When a barium-for-potassium substitution in KNaTa2O6 (Fm-3m, no. 225) (1 in 4) is calculated with PBEsol (remark: doubtful), the substitution energy is -1.99 eV.